Computed values

Within PBEsol, monoclinic ordered NaSbTe0.5Se1.5 [Pm] is found to have a v_t (polycrystal) of 2.044 km/s and a Debye temperature from elastic constants of 226.3 K.

Within MACE-MPA-0+D3(BJ) (machine-learned potential), orthorhombic ordered Sc0.5Al0.5N [Pmmn] is found to have an average volume per atom of 9.8 Å³/atom.

Within HSE06, monoclinic Na2BiSbO4 [C2] is found to have a calculated minimum direct energy gap of 2.030 eV.

Within PW91, the (111) surface of Ta3Cu [Pm-3m] (9.3 Å film) is found to have a density of states N(E) averaged over approximately E_F ± 0.2 eV of 1.223 states/eV per atom.

Within r2SCAN, monoclinic ZrGe2SiO8 [Pm] is found to have a mass density of 5.539 g/cm3, a mean NN distance of 1.869 Å, an a-axis length of 4.463 Å, a lattice parameter b of 2.924 Å, a length of lattice vector c of 9.019 Å and a conventional unit cell angle β of 90.65 degrees.

Within PBE, a neutral scandium vacancy defect (site 1 of 3) in orthorhombic Sc6InN7 [Immm] (28-atom supercell) is found to have a mean outward relaxation of the nearest neighbours around the defect of 0.148 Å and a maximum atomic displacement in the host lattice of 0.155 Å.

Within PBE, a neutral carbon-on-tungsten antisite defect (site 2 of 2) in trigonal WSiC2 [P3m1] (relative to the pure elements, supercell of 32 atoms) is found to have a defect formation energy of 1.95 eV.

tetragonal ordered Sn0.5Ge0.5O2 (100) [P-421m] (4.6 Å thick layer) was studied in RPBE, where its E_vac − E_VBM equals 8.27 eV.

tetragonal Zr2GaBiTe2 [P-4m2] was studied in PBEsol (remark: doubtful), where its density of states N(E) averaged over approximately E_F ± 0.4 eV equals 0.278 states/eV per atom.

Within PBEsol, tetragonal Ba2TiNbO6 [P4/mmm] is found to have a heat of formation of -3.33 eV atom⁻¹.

Within PBE, substitutional indium on the cadmium site (next to 6 Cd, 1 Ge and 1 Si) in tetragonal ordered CaCd3Si0.5Ge0.5 [P4mm] (with 16.7% indium) is found to have a density of states N(E) averaged over approximately E_F ± 0.4 eV of 0.386 states/eV per atom.

A nanosheet of trigonal ordered AlSe0.5S0.5 [P-3m1] (3-layer stack) was studied in PBEsol+D3 (remark: doubtful), where its E_vac − E_VBM equals 5.65 eV.

w-indium nitride was studied in PBEsol (remark: doubtful: it includes the strain energy of another functional's geometry), where its heat of formation equals -0.02 eV atom⁻¹. As measured, it has a formation enthalpy of -4.1 kcal/mol (298.15 K).

IrCoCdSi [P4mm] was studied in r2SCAN, where its density of states N(E) averaged over approximately E_F ± 0.2 eV equals 0.299 states/eV per atom, its avg. Fermi velocity v_F equals 6.663 10⁵ m/s, its degree of spin polarisation around E_F equals -13.98 % and its largest local magnetic moment (spin contribution) equals 0.870 μ_B.

P substituting for As (5-fold site) in HfZrAs3Se [Cmm2] (under +3% of biaxial strain in the (110) plane (on the ordered crystal's own axes), 1 in 12) was studied in PBE (remark: doubtful: it includes the strain energy of another functional's geometry), where its substitution energy equals -0.14 eV.

cristobalite-type aluminum phosphate (100) [I-4] (5.1 Å thick layer) was studied in PBE0@PBE, where its E_vac − E_VBM equals 10.18 eV.

Within MACE-MPA-0 (machine-learned potential), S substituting for N in rock-salt ThN [Fm-3m] (1 in 16) is found to have a substitution energy of 0.38 eV.

trigonal lanthanum yttrium oxide [P3m1] was studied in HSE06@PBE, where its calculated widest band gap in the vicinity of the Fermi level equals 5.862 eV and its calculated HOMO-LUMO gap equals 5.862 eV.

tetragonal SnSi5 (100) [I-4m2] (7.9 Å slab, dangling bonds saturated with H) was studied in PBEsol, where its E_vac − E_VBM equals 4.46 eV.

Within PBE, MgZn5O6 [P31m] is found to have an incompressibility of 127 GPa.

A neutral Cl vacancy in ZrPCl [P3m1] (under +0.8% of biaxial strain in the (0001) plane, 27-atom cell) was studied in LDA (remark: doubtful), where its M_tot per cell equals 0.000 μ_B and its largest local magnetic moment (spin contribution) equals 0.000 μ_B.

Within WC, hexagonal ordered Ta0.5Nb0.5C (11-20) [P-6m2] (7.4 Å thick layer) (remark: doubtful: it includes the strain energy of another functional's geometry) is found to have a surface energy per unit area of 2.53 J m-2.

hexagonal AuZnGa [P-62m] was studied in r2SCAN, where its heat of formation equals -0.13 eV atom⁻¹.

Within MACE-MPA-0 (machine-learned potential), orthorhombic TiMo3N2 [Imm2] is found to have a heat of formation of -0.60 eV atom⁻¹.